Relaxed structures from a DFT study of SiH2I2 adsorbed on Co/Si-terminated CoSi(100) precovered with 8.5 Cl per nm²

They can include metastable forms and reference structures, such as a clean host or a free molecule. Learned potentials proposed many of the starting structures, and made any amorphous part.

A slab (Cl10Co48H2I2Si49), relaxed in rev-vdW-DF2 with the first 48 atoms held:
111
Lattice="12.4992 0 0 -3.1248 9.3744 0 0 0 27.5" pbc="T T F"
Co 0 2.219 6
Co 6.25 2.219 6
Co 3.125 5.344 6
Co 9.374 5.344 6
Co 0 8.469 6
Co 6.25 8.469 6
Si 0.983 0 6.055
Si 7.232 0 6.055
Si 4.107 3.125 6.055
Si 10.357 3.125 6.055
Si 0.983 6.25 6.055
Si 7.232 6.25 6.055
Si 4.687 0.58 6.874
Si 10.937 0.58 6.874
Co 2.468 1.562 6.929
Co 8.718 1.562 6.929
Si 1.562 3.704 6.874
Si 7.812 3.704 6.874
Co -0.657 4.687 6.929
Co 5.593 4.687 6.929
Si -1.562 6.829 6.874
Si 4.687 6.829 6.874
Co 2.468 7.812 6.929
Co 8.718 7.812 6.929
Co 4.687 2.468 8.21
Co 10.937 2.468 8.21
Co 1.562 5.593 8.21
Co 7.812 5.593 8.21
Co -1.562 8.718 8.21
Co 4.687 8.718 8.21
Si 0.58 1.562 8.264
Si 6.829 1.562 8.264
Si 3.704 4.687 8.264
Si 9.954 4.687 8.264
Si 0.58 7.812 8.264
Si 6.829 7.812 8.264
Co 5.344 0 9.138
Co 11.594 0 9.138
Si 3.125 0.983 9.084
Si 9.374 0.983 9.084
Co 2.219 3.125 9.138
Co 8.469 3.125 9.138
Si 0 4.107 9.084
Si 6.25 4.107 9.084
Co -0.906 6.25 9.138
Co 5.344 6.25 9.138
Si 3.125 7.232 9.084
Si 9.374 7.232 9.084
Co 0.006 2.207 10.41
Co 6.256 2.207 10.411
Co 3.148 5.361 10.404
Co 9.397 5.361 10.404
Co 0 8.465 10.438
Co 6.248 8.463 10.439
Si 4.107 3.098 10.473
Si 10.355 3.098 10.472
Si 0.99 6.261 10.469
Si 7.239 6.26 10.469
Si -2.142 9.351 10.536
Si 4.107 9.351 10.538
Co 2.482 1.534 11.311
Co 8.731 1.534 11.312
Si 1.586 3.667 11.285
Si 7.834 3.666 11.288
Co -0.642 4.627 11.298
Co 5.608 4.626 11.3
Si -1.53 6.794 11.324
Si 4.72 6.793 11.328
Si 4.637 0.552 11.368
Si 10.885 0.551 11.367
Co 2.509 7.795 11.361
Co 8.757 7.794 11.359
Co 1.577 5.58 12.52
Co 7.827 5.579 12.52
Co 4.752 2.493 12.589
Co 11.001 2.492 12.586
Si 0.631 1.536 12.726
Si 6.881 1.537 12.73
Si 3.688 4.7 12.716
Si 9.938 4.7 12.714
Co -1.601 8.602 12.726
Co 4.648 8.602 12.73
Si 6.87 7.749 12.773
Si 0.622 7.75 12.773
Co 2.25 3.077 13.433
Co 8.502 3.077 13.437
Co -0.882 6.114 13.407
Co 5.37 6.108 13.408
Co 2.226 9.308 13.439
Co 8.476 9.308 13.436
Si 0.134 3.991 13.501
Si 6.386 3.995 13.513
Si 3.144 7.06 13.675
Si 9.391 7.061 13.671
Si 3.657 1.45 14.288
Si 9.911 1.451 14.29
Cl -0.94 9.258 14.873
Cl 5.316 9.259 14.879
Cl -0.533 4.903 15.392
Cl 5.721 4.889 15.416
Cl 5.184 0.66 15.673
Cl 11.445 0.672 15.665
Cl 2.693 2.945 15.691
Cl 8.954 2.953 15.695
Cl 2.744 6.725 15.722
Cl 8.981 6.736 15.721
H 9.911 5.049 18.11
I -0.28 7.314 18.404
I 0.023 3.268 18.822
Si -1.433 5.237 19.026
H 10.647 5.349 20.446

A slab (Cl10Co48H2I2Si49), relaxed in rev-vdW-DF2 with the first 48 atoms held:
111
Lattice="12.4992 0 0 -3.1248 9.3744 0 0 0 27.5" pbc="T T F"
Co 0 2.219 6
Co 6.25 2.219 6
Co 3.125 5.344 6
Co 9.374 5.344 6
Co 0 8.469 6
Co 6.25 8.469 6
Si 0.983 0 6.055
Si 7.232 0 6.055
Si 4.107 3.125 6.055
Si 10.357 3.125 6.055
Si 0.983 6.25 6.055
Si 7.232 6.25 6.055
Si 4.687 0.58 6.874
Si 10.937 0.58 6.874
Co 2.468 1.562 6.929
Co 8.718 1.562 6.929
Si 1.562 3.704 6.874
Si 7.812 3.704 6.874
Co -0.657 4.687 6.929
Co 5.593 4.687 6.929
Si -1.562 6.829 6.874
Si 4.687 6.829 6.874
Co 2.468 7.812 6.929
Co 8.718 7.812 6.929
Co 4.687 2.468 8.21
Co 10.937 2.468 8.21
Co 1.562 5.593 8.21
Co 7.812 5.593 8.21
Co -1.562 8.718 8.21
Co 4.687 8.718 8.21
Si 0.58 1.562 8.264
Si 6.829 1.562 8.264
Si 3.704 4.687 8.264
Si 9.954 4.687 8.264
Si 0.58 7.812 8.264
Si 6.829 7.812 8.264
Co 5.344 0 9.138
Co 11.594 0 9.138
Si 3.125 0.983 9.084
Si 9.374 0.983 9.084
Co 2.219 3.125 9.138
Co 8.469 3.125 9.138
Si 0 4.107 9.084
Si 6.25 4.107 9.084
Co -0.906 6.25 9.138
Co 5.344 6.25 9.138
Si 3.125 7.232 9.084
Si 9.374 7.232 9.084
Co 0.014 2.229 10.414
Co 6.254 2.223 10.43
Co 3.098 5.326 10.426
Co 9.371 5.343 10.434
Co 0.028 8.461 10.394
Co 6.259 8.476 10.406
Si 4.108 3.1 10.518
Si 10.358 3.123 10.491
Si 0.985 6.237 10.504
Si 7.229 6.246 10.503
Si -2.134 9.371 10.452
Si 4.103 9.367 10.477
Si 4.7 0.56 11.322
Si 10.949 0.561 11.306
Co 2.513 1.502 11.319
Co 8.749 1.525 11.325
Si 7.838 3.684 11.322
Co 5.628 4.659 11.322
Si -1.551 6.795 11.293
Si 4.646 6.812 11.321
Co 2.477 7.781 11.293
Co 8.736 7.78 11.346
Si 1.579 3.632 11.355
Co -0.664 4.691 11.355
Co -1.504 8.68 12.502
Co 10.964 2.465 12.6
Co 4.741 8.706 12.568
Si 0.613 1.525 12.709
Si 6.863 1.503 12.724
Co 4.748 2.484 12.702
Si 3.702 4.765 12.656
Co 1.499 5.487 12.669
Co 7.861 5.591 12.665
Si 0.619 7.763 12.746
Si 6.838 7.869 12.721
Si 9.986 4.624 12.847
Co 8.48 2.998 13.42
Co 5.374 6.171 13.418
Co 2.27 9.282 13.392
Co 8.545 9.306 13.445
Co 2.299 2.945 13.508
Si 6.315 4.079 13.507
Si 9.527 7.232 13.53
Si 3.197 0.707 13.62
Si -0.063 4.004 13.558
Co -0.928 6.183 13.6
Si 9.481 0.897 13.705
Si 3.709 7.645 14.283
Cl 2.23 6.1 14.784
H -0.527 7.07 14.77
Cl 4.142 3.109 14.906
Cl 8.282 6.276 15.016
Cl 0.99 3.195 15.33
Cl 7.238 3.358 15.36
Cl 12.031 0.221 15.529
Cl 2.746 0.318 15.645
Cl 8.949 0.586 15.727
Cl 5.147 6.631 15.673
Cl 2.746 9.061 15.663
Si -1.003 5.782 15.949
H 0.356 5.63 16.522
I 10.419 3.642 16.707
I -1.991 7.318 17.66

A slab (Cl10Co48H2I2Si49), relaxed in rev-vdW-DF2 with the first 48 atoms held:
111
Lattice="12.4992 0 0 -3.1248 9.3744 0 0 0 27.5" pbc="T T F"
Co 0 2.219 6
Co 6.25 2.219 6
Co 3.125 5.344 6
Co 9.374 5.344 6
Co 0 8.469 6
Co 6.25 8.469 6
Si 0.983 0 6.055
Si 7.232 0 6.055
Si 4.107 3.125 6.055
Si 10.357 3.125 6.055
Si 0.983 6.25 6.055
Si 7.232 6.25 6.055
Si 4.687 0.58 6.874
Si 10.937 0.58 6.874
Co 2.468 1.562 6.929
Co 8.718 1.562 6.929
Si 1.562 3.704 6.874
Si 7.812 3.704 6.874
Co -0.657 4.687 6.929
Co 5.593 4.687 6.929
Si -1.562 6.829 6.874
Si 4.687 6.829 6.874
Co 2.468 7.812 6.929
Co 8.718 7.812 6.929
Co 4.687 2.468 8.21
Co 10.937 2.468 8.21
Co 1.562 5.593 8.21
Co 7.812 5.593 8.21
Co -1.562 8.718 8.21
Co 4.687 8.718 8.21
Si 0.58 1.562 8.264
Si 6.829 1.562 8.264
Si 3.704 4.687 8.264
Si 9.954 4.687 8.264
Si 0.58 7.812 8.264
Si 6.829 7.812 8.264
Co 5.344 0 9.138
Co 11.594 0 9.138
Si 3.125 0.983 9.084
Si 9.374 0.983 9.084
Co 2.219 3.125 9.138
Co 8.469 3.125 9.138
Si 0 4.107 9.084
Si 6.25 4.107 9.084
Co -0.906 6.25 9.138
Co 5.344 6.25 9.138
Si 3.125 7.232 9.084
Si 9.374 7.232 9.084
Co 0.006 2.207 10.41
Co 6.255 2.207 10.409
Co 3.148 5.361 10.405
Co 9.397 5.362 10.404
Co -0.001 8.463 10.439
Co 6.249 8.464 10.439
Si 4.106 3.098 10.473
Si 10.356 3.098 10.473
Si 0.989 6.26 10.469
Si 7.239 6.261 10.47
Si -2.142 9.351 10.538
Si 4.107 9.351 10.536
Co 2.482 1.533 11.312
Co 8.731 1.534 11.311
Si 1.585 3.666 11.287
Si 7.834 3.668 11.285
Co -0.641 4.626 11.299
Co 5.608 4.627 11.301
Si -1.53 6.793 11.327
Si 4.72 6.793 11.328
Si 4.636 0.551 11.366
Si 10.886 0.551 11.368
Co 2.508 7.794 11.359
Co 8.757 7.795 11.359
Co 1.578 5.579 12.52
Co 7.827 5.581 12.521
Co 4.752 2.491 12.586
Co 11.002 2.491 12.586
Si 0.631 1.537 12.728
Si 6.88 1.538 12.725
Si 3.689 4.699 12.717
Si 9.938 4.702 12.713
Co -1.602 8.601 12.729
Co 4.648 8.604 12.726
Si 0.621 7.747 12.773
Si 6.871 7.749 12.777
Co 2.251 3.075 13.434
Co 8.503 3.079 13.428
Co -0.881 6.108 13.409
Co 5.369 6.109 13.411
Co 2.225 9.306 13.435
Co 8.476 9.307 13.439
Si 0.136 3.994 13.511
Si 6.387 3.993 13.511
Si 3.143 7.061 13.672
Si 9.39 7.061 13.675
Si 3.655 1.447 14.285
Si 9.911 1.454 14.289
Cl -0.936 9.254 14.878
Cl 5.306 9.271 14.866
Cl -0.525 4.893 15.415
Cl 5.724 4.879 15.416
Cl 5.192 0.664 15.659
Cl 11.436 0.662 15.666
Cl 2.699 2.946 15.691
Cl 8.96 2.962 15.679
Cl 2.743 6.726 15.722
Cl 9.007 6.728 15.733
I 6.099 7.582 18.273
H 2.889 8 18.521
I 7.141 1.635 18.931
Si 4.066 8.572 19.224
H 4.04 8.283 20.681

A slab (Cl10Co48H2I2Si49), relaxed in rev-vdW-DF2 with the first 48 atoms held:
111
Lattice="12.4992 0 0 -3.1248 9.3744 0 0 0 27.5" pbc="T T F"
Co 0 2.219 6
Co 6.25 2.219 6
Co 3.125 5.344 6
Co 9.374 5.344 6
Co 0 8.469 6
Co 6.25 8.469 6
Si 0.983 0 6.055
Si 7.232 0 6.055
Si 4.107 3.125 6.055
Si 10.357 3.125 6.055
Si 0.983 6.25 6.055
Si 7.232 6.25 6.055
Si 4.687 0.58 6.874
Si 10.937 0.58 6.874
Co 2.468 1.562 6.929
Co 8.718 1.562 6.929
Si 1.562 3.704 6.874
Si 7.812 3.704 6.874
Co -0.657 4.687 6.929
Co 5.593 4.687 6.929
Si -1.562 6.829 6.874
Si 4.687 6.829 6.874
Co 2.468 7.812 6.929
Co 8.718 7.812 6.929
Co 4.687 2.468 8.21
Co 10.937 2.468 8.21
Co 1.562 5.593 8.21
Co 7.812 5.593 8.21
Co -1.562 8.718 8.21
Co 4.687 8.718 8.21
Si 0.58 1.562 8.264
Si 6.829 1.562 8.264
Si 3.704 4.687 8.264
Si 9.954 4.687 8.264
Si 0.58 7.812 8.264
Si 6.829 7.812 8.264
Co 5.344 0 9.138
Co 11.594 0 9.138
Si 3.125 0.983 9.084
Si 9.374 0.983 9.084
Co 2.219 3.125 9.138
Co 8.469 3.125 9.138
Si 0 4.107 9.084
Si 6.25 4.107 9.084
Co -0.906 6.25 9.138
Co 5.344 6.25 9.138
Si 3.125 7.232 9.084
Si 9.374 7.232 9.084
Co 0.006 2.206 10.41
Co 6.266 2.223 10.422
Co 3.145 5.326 10.421
Co 9.395 5.357 10.418
Co 0 8.458 10.419
Co 6.25 8.472 10.437
Si 7.226 0.005 10.473
Si 4.125 3.087 10.462
Si 10.357 3.11 10.476
Si 1.007 6.265 10.469
Si 7.229 6.263 10.488
Si -2.139 9.358 10.52
Si 10.93 0.56 11.33
Co 2.48 1.534 11.3
Si 1.594 3.673 11.271
Si 7.825 3.692 11.31
Co -0.637 4.68 11.305
Co 5.633 4.661 11.334
Si -1.516 6.804 11.282
Co 2.496 7.811 11.299
Si 4.634 0.525 11.363
Co 8.726 1.538 11.356
Si 4.648 6.781 11.375
Co 8.72 7.822 11.408
Co 4.711 2.425 12.589
Co 10.957 2.453 12.574
Co 1.602 5.566 12.588
Co 7.823 5.587 12.573
Co 4.72 8.732 12.58
Si 0.641 1.522 12.723
Si 3.793 4.559 12.659
Si 9.968 4.635 12.731
Co -1.535 8.577 12.661
Si 6.852 1.665 12.764
Si 0.692 7.741 12.767
Si 6.813 7.807 12.752
Co 2.205 3.1 13.434
Si 0.097 3.978 13.383
Co 5.355 0.066 13.544
Co 8.535 3.105 13.471
Co -0.855 6.046 13.524
Si 9.478 6.996 13.475
Co 11.537 0.044 13.584
Co 5.375 6.065 13.561
Si 9.36 0.927 13.714
Si 6.347 3.976 13.727
Si 3.544 1.426 14.293
Si 2.975 6.031 14.277
Cl 3.708 8.121 14.388
H -0.284 6.614 14.822
Cl -1.01 9.219 14.788
Cl 11.897 1.513 15.249
Cl 8.703 7.745 15.321
Si -1.103 5.266 15.631
Cl 8.812 0.592 15.749
Cl 2.596 2.828 15.721
Cl 5.942 3.413 15.741
Cl 5.825 6.503 15.658
Cl 4.9 0.487 15.792
I 9.171 4.006 15.905
H -0.114 4.23 16.062
Cl 2.412 5.983 16.26
I -1.177 6.667 17.698

A slab (Cl10Co48H2I2Si49), relaxed in rev-vdW-DF2 with the first 48 atoms held:
111
Lattice="12.4992 0 0 -3.1248 9.3744 0 0 0 27.5" pbc="T T F"
Co 0 2.219 6
Co 6.25 2.219 6
Co 3.125 5.344 6
Co 9.374 5.344 6
Co 0 8.469 6
Co 6.25 8.469 6
Si 0.983 0 6.055
Si 7.232 0 6.055
Si 4.107 3.125 6.055
Si 10.357 3.125 6.055
Si 0.983 6.25 6.055
Si 7.232 6.25 6.055
Si 4.687 0.58 6.874
Si 10.937 0.58 6.874
Co 2.468 1.562 6.929
Co 8.718 1.562 6.929
Si 1.562 3.704 6.874
Si 7.812 3.704 6.874
Co -0.657 4.687 6.929
Co 5.593 4.687 6.929
Si -1.562 6.829 6.874
Si 4.687 6.829 6.874
Co 2.468 7.812 6.929
Co 8.718 7.812 6.929
Co 4.687 2.468 8.21
Co 10.937 2.468 8.21
Co 1.562 5.593 8.21
Co 7.812 5.593 8.21
Co -1.562 8.718 8.21
Co 4.687 8.718 8.21
Si 0.58 1.562 8.264
Si 6.829 1.562 8.264
Si 3.704 4.687 8.264
Si 9.954 4.687 8.264
Si 0.58 7.812 8.264
Si 6.829 7.812 8.264
Co 5.344 0 9.138
Co 11.594 0 9.138
Si 3.125 0.983 9.084
Si 9.374 0.983 9.084
Co 2.219 3.125 9.138
Co 8.469 3.125 9.138
Si 0 4.107 9.084
Si 6.25 4.107 9.084
Co -0.906 6.25 9.138
Co 5.344 6.25 9.138
Si 3.125 7.232 9.084
Si 9.374 7.232 9.084
Co 0.006 2.207 10.41
Co 6.255 2.207 10.409
Co 3.148 5.361 10.405
Co 9.397 5.362 10.404
Co -0.001 8.463 10.439
Co 6.249 8.464 10.439
Si 4.106 3.098 10.473
Si 10.356 3.098 10.473
Si 0.989 6.26 10.469
Si 7.239 6.261 10.47
Si -2.142 9.351 10.538
Si 4.107 9.351 10.536
Co 2.482 1.533 11.312
Co 8.731 1.534 11.311
Si 1.585 3.666 11.287
Si 7.834 3.668 11.285
Co -0.641 4.626 11.299
Co 5.608 4.627 11.301
Si -1.53 6.793 11.327
Si 4.72 6.793 11.328
Si 4.636 0.551 11.366
Si 10.886 0.551 11.368
Co 2.508 7.794 11.359
Co 8.757 7.795 11.359
Co 1.578 5.579 12.52
Co 7.827 5.581 12.521
Co 4.751 2.491 12.586
Co 11.002 2.491 12.586
Si 0.63 1.537 12.728
Si 6.88 1.538 12.725
Si 3.689 4.699 12.717
Si 9.938 4.702 12.713
Co -1.602 8.601 12.729
Co 4.647 8.604 12.726
Si 0.621 7.747 12.773
Si 6.87 7.749 12.777
Co 2.251 3.075 13.434
Co 8.502 3.079 13.429
Co -0.881 6.108 13.409
Co 5.369 6.109 13.411
Co 2.225 9.306 13.435
Co 8.476 9.307 13.439
Si 0.136 3.994 13.511
Si 6.386 3.994 13.511
Si 3.143 7.061 13.671
Si 9.39 7.061 13.676
Si 3.654 1.447 14.285
Si 9.91 1.454 14.288
Cl -0.937 9.254 14.878
Cl 5.306 9.271 14.865
Cl -0.525 4.892 15.415
Cl 5.724 4.88 15.416
Cl 5.191 0.663 15.658
Cl 11.436 0.662 15.666
Cl 2.7 2.945 15.691
Cl 8.959 2.961 15.68
Cl 2.741 6.725 15.721
Cl 9.005 6.729 15.733
I 6.069 7.592 18.28
H 2.858 8.02 18.489
I 7.114 1.648 18.935
Si 4.027 8.583 19.212
H 3.981 8.283 20.666
